Simulation summary

Calculations on a single B-for-Si substitution 5.0 Å under the mixed Ni–Si termination of NiSi(010) (indices refer to a cell with b < a < c) with rev-vdW-DF2 yield a height of B above the clean surface's top atoms of -5.07 Å, a displacement of B from the lattice site of 0.13 Å, a distance from B to the nearest Ni of 2.09 Å, a Bader charge of B of -0.10 e and a largest displacement of a host atom of 0.32 Å.
Calculations on atomic B on the Si-terminated CoSi2(111) surface (2.0 B atoms/nm², most stable site) with rev-vdW-DF2 yield a height of B above the clean surface's top atoms of 0.24 Å, a distance from B to the nearest Si of 1.97 Å, a distance from B to the nearest Co of 2.24 Å and a Bader charge of B of -0.80 e.
With rev-vdW-DF2, we obtain for Ta(110) with one Ta atom 2.2 Å below the surface replaced by B (remark: a host atom moved far off its site) a height of B above the clean surface's top atoms of -2.73 Å, a displacement of B from the lattice site of 0.73 Å, a distance from B to the nearest Ta of 2.27 Å, a Bader charge of B of -1.18 e and a largest displacement of a host atom of 1.20 Å.
With rev-vdW-DF2, we obtain for substitutional B at the Co site 0.1 Å below the Co/Si-terminated CoSi(100) surface a height of B above the clean surface's top atoms of -0.44 Å, a displacement of B from the lattice site of 0.54 Å, a distance from B to the nearest Co of 2.12 Å, a distance from B to the nearest Si of 2.17 Å, a Bader charge of B of -0.83 e and a largest displacement of a host atom of 0.20 Å.
Calculations on B in place of one Mo atom 2.1 Å below the Mo(110) surface with rev-vdW-DF2 yield a height of B above the clean surface's top atoms of -2.76 Å, a displacement of B from the lattice site of 0.66 Å, a distance from B to the nearest Mo of 2.16 Å, a Bader charge of B of -0.70 e and a largest displacement of a host atom of 1.13 Å.
Calculations on the transition state for diffusion of B into the Rh(111) surface (1.8 B atoms/nm², between its most stable site up to 2.15 Å deep and that 2.15 to 4.3 Å deep) with rev-vdW-DF2 yield a height of B above the clean surface's top atoms of -2.06 Å, a distance from B to the nearest Rh of 1.85 Å and a Bader charge of B of 0.94 e.
With rev-vdW-DF2, we obtain for Ru(10-11) with one Ru atom 4.4 Å below the surface replaced by B a height of B above the clean surface's top atoms of -4.85 Å, a displacement of B from the lattice site of 0.61 Å, a distance from B to the nearest Ru of 2.21 Å, a Bader charge of B of -0.09 e and a largest displacement of a host atom of 0.07 Å.
With rev-vdW-DF2, we obtain for B substituting for one Al atom in the top layer of Al/Sc-terminated Al3Sc(111) (B displaced from the lattice site after relaxation) a height of B above the clean surface's top atoms of -0.80 Å, a displacement of B from the lattice site of 0.89 Å, a distance from B to the nearest Al of 2.32 Å, a distance from B to the nearest Sc of 2.55 Å, a Bader charge of B of -2.12 e and a largest displacement of a host atom of 0.26 Å.
With rev-vdW-DF2, we obtain for CuAl2(001) (θ phase, Al termination) with B on one top-plane Al site (B displaced from the lattice site after relaxation) a height of B above the clean surface's top atoms of -0.83 Å, a displacement of B from the lattice site of 0.88 Å, a distance from B to the nearest Al of 2.16 Å, a distance from B to the nearest Cu of 2.26 Å, a Bader charge of B of -1.88 e and a largest displacement of a host atom of 0.30 Å.
Calculations on interstitial B in the Pt(111) subsurface (B: 2.1 at./nm², strongest-binding site ≤ 2.15 Å deep) with rev-vdW-DF2 yield a height of B above the clean surface's top atoms of -0.93 Å, a distance from B to the nearest Pt of 2.08 Å and a Bader charge of B of 0.64 e.
With rev-vdW-DF2, we obtain for B/Al(111) (B at 2.0 at./nm², strongest binding site) (remark: a whole plane shifted sideways, so it may depend on the slab's size) a height of B above the clean surface's top atoms of -0.02 Å, a distance from B to the nearest Al of 2.06 Å and a Bader charge of B of -2.91 e.
With rev-vdW-DF2, we obtain for a single B_Al defect 5.8 Å beneath the Al-terminated RuAl(100) surface a height of B above the clean surface's top atoms of -5.83 Å, a displacement of B from the lattice site of 0.04 Å, a distance from B to the nearest Ru of 2.43 Å, a distance from B to the nearest Al of 2.94 Å, a Bader charge of B of -0.13 e and a largest displacement of a host atom of 0.17 Å.
Calculations on a single B_Si defect 5.3 Å beneath the Si-terminated ZrSi2(021) surface (axes c < a < b) with rev-vdW-DF2 yield a height of B above the clean surface's top atoms of -5.30 Å, a displacement of B from the lattice site of 0.01 Å, a distance from B to the nearest Si of 2.38 Å, a distance from B to the nearest Zr of 2.74 Å, a Bader charge of B of -0.84 e and a largest displacement of a host atom of 0.23 Å.
With rev-vdW-DF2, we obtain for one B atom filling a single Ni vacancy 3.8 Å beneath the Si-terminated (111) facet of NiSi2 a height of B above the clean surface's top atoms of -3.85 Å, a displacement of B from the lattice site of 0.04 Å, a distance from B to the nearest Si of 2.25 Å, a Bader charge of B of -0.98 e and a largest displacement of a host atom of 0.13 Å.
Calculations on B in place of one N atom 4.3 Å below the TiN(100) surface with rev-vdW-DF2 yield a height of B above the clean surface's top atoms of -4.26 Å, a displacement of B from the lattice site of 0.03 Å, a distance from B to the nearest Ti of 2.12 Å, a Bader charge of B of -1.54 e and a largest displacement of a host atom of 0.07 Å.
With rev-vdW-DF2, we obtain for one B-for-Si substitution 0.5 Å deep in tetragonal WSi2(112) with Si termination a height of B above the clean surface's top atoms of -0.80 Å, a displacement of B from the lattice site of 0.36 Å, a distance from B to the nearest Si of 2.18 Å, a distance from B to the nearest W of 2.34 Å, a Bader charge of B of -0.90 e and a largest displacement of a host atom of 0.75 Å.
With rev-vdW-DF2, we obtain for atomic B on the Si-terminated tetragonal MoSi2(112) surface (B at 1.2 at./nm², strongest binding site) a height of B above the clean surface's top atoms of 0.25 Å, a distance from B to the nearest Si of 2.01 Å and a Bader charge of B of -1.27 e.